Simulation summary

When an ordered alloy with Mn on 1 of 8 In sites in InP (F-43m) (neutral In7MnP8 cell of symmetry F-43m, in tension along [111], other stresses relaxed) is calculated with r2SCAN meta-GGA, the true tensile stress at 1% strain is 0.97 GPa, the true tensile stress at 2.5% strain is 2.39 GPa, the true tensile stress at 5% strain is 4.71 GPa, the true tensile stress at 7.5% strain is 6.99 GPa, the true tensile stress at 10% strain is 9.18 GPa and the true tensile stress at 12.5% strain is 11.1 GPa.
When Ru(CO)2 adsorbed on Ru(0001) precovered with 9.8 O per nm² (1.02 nm² cell) is calculated with RPBE//rev-vdW-DF2 (remark: the same calculation in rev-vdW-DF2 missed its lab check on clean surfaces; a ligand is bound by another atom than usual), the change in E_ads with respect to the pristine surface (positive = less strongly bound) is 0.76 eV.
When Fe on Al's site in luzonite Ga3AlAs4 (P-43m) (an ordered alloy) is calculated with HSE06 hybrid DFT (remark: this method missed its lab check on levels), the zero-phonon line energy E_ZPL for capture of an electron by the defect with charge 0 is 1.19 eV, the relaxation energy for electron capture in charge state 0 is 0.09 eV, the PL peak position for radiative electron capture by the 0 charge state is 1.09 eV and the 300 K emission peak width (FWHM) for capture of a CBM electron by the 0 charge state is 0.16 eV.
We ran DFT-LDA on Sc-substituted polar orthorhombic Hf0.25Zr0.75O2 with Sc on 6.25% of cation sites and 1.56% of the O sites vacant to compensate it (zero pressure, single Zr23Hf7Sc2O63 SQS realization, uniform (no nucleation or domain walls) switching through the tetragonal phase) (remark: the same calculation in r2SCAN+rVV10 missed its lab check; real films switch at far lower fields) and found that its E_c,int from the path's maximum slope, forward direction is 9.2 MV/cm and its ideal coercive field from the steepest point of the switching energy profile, backward is 8.7 MV/cm.
When a W_i center in alpha-aluminum oxide (N↑ − N↓ equivalent to 1 μB at q = +3 and 2 μB at q = +2, higher-lying local minimum at q = +3) is calculated with r2SCAN meta-GGA (remark: one charge is never the lowest (negative U); the same atoms are lower as another defect), the generalized coordinate change ΔQ, charge states +3/+2 is 0.95 amu^½ Å and the maximum atomic displacement between charge states +3 and +2 is 0.09 Å.
When polar orthorhombic ZrO2 (S.G. 29, Pca21), 3.12% O site vacancies, uncompensated (Zr32O62 supercell of a (001) film at 0% biaxial strain, uniform switching path through the tetragonal structure) is calculated with DFT-LDA (remark: the same calculation in r2SCAN+rVV10 missed its lab check; real films switch at far lower fields), the E_c,int from the path's maximum slope, forward direction is 11.6 MV/cm and the ideal coercive field from the steepest point of the switching energy profile, backward is 11.5 MV/cm.
When the In_Si–Zn_Si pair in diamond cubic silicon (total magnetization (μB): 1 for q = 0, 0 for q = -1) is calculated with r2SCAN meta-GGA (remark: depends on the cell's size; such values missed their lab check), the 0 K emission peak width (FWHM) for capture of a CBM electron by the 0 charge state is 0.05 eV and the emission FWHM at 0 K for hole capture in charge state -1 is 0.04 eV.
When the reaction Hf-O + NH3 → Hf-NH2 + H-O of one molecule with one Hf-O bond in La2Hf2O7 with an amorphous structure (Hf–O bond length 2.02 Å (typical), attacked Hf with 6 O neighbours, leaving O with 2 Hf and 1 La neighbours at 104° and 138° to the bond, molecule absent) is calculated with r2SCAN+rVV10 (remark: a learned potential made the glass), the partial charge of the attacked hafnium from Bader analysis is 2.62 e and the Bader charge of the leaving oxygen is -1.32 e.
We ran HSE06 hybrid DFT on a Ga dangling bond with three N back-bonds and added CH3 near the Si3N4 interface on the polar faces of GaN (d = 0.6 Å into GaN, interface 1: Ga-polar GaN(0001)/Si3N4) (remark: one site in one model; its depth differs with its charge) and found that its total spin moment in charge state 0 is 0.00 μ_B.
We ran harmonic transition-state theory on rev-vdW-DF2 on the reaction CH3C(O)2CHC(CH2)O* + O* → CH3C(O)2CC(CH2)O* + OH* on Mo(111) (remark: this method missed its lab check on barriers) and found that its log10 of the forward rate constant in s⁻¹ at 200 °C, per site at unit coverages is -2.6, its log10 of the forward rate constant in s⁻¹ at 300 °C, per site at unit coverages is 0.2, its log10 of the forward rate constant in s⁻¹ at 400 °C, per site at unit coverages is 2.1 and its base-10 logarithm of the per-site reverse rate constant in s⁻¹ at 300 °C and unit coverages is 4.0.
When the ligand transfer F* + Sn(acac)2 → acac* + SnF(acac), which hands acac to a top Mg atom (originally bonded to 5 F) on MgF2 (110) (periodic surface cell, 1.58 nm² in area) is calculated with r2SCAN+rVV10 (remark: crowded by its periodic images; the saddle may be that of another motion), the zero-point correction to the activation barrier (from an intermediate) is 0.00 eV and the zero-point energy correction to the transition-state energy, relative to the separated reactants is 0.00 eV.
We ran HSE06 ΔSCF on r2SCAN+rVV10 geometries on a C atom (in C4H10AlO; bonded to H, O and 2 C) of the adsorbed product of the step O-H* + AlMe2(OiPr) → O-AlMe(OiPr)* + CH4 on (-111) face of monoclinic-phase HfO2 hydroxylated to 2.3 terminal and 2.3 bridging OH nm⁻² with 2.3 coadsorbed H2O nm⁻² (areal coverage of 0.76 per square nanometer) (remark: not checked against measurements; the product may have lower forms) and found that its C 1s core-level shift (CLS) referenced to the C atom with H, O and 2 C neighbors in gas-phase Al(CH3)2(OiPr) is -0.44 eV.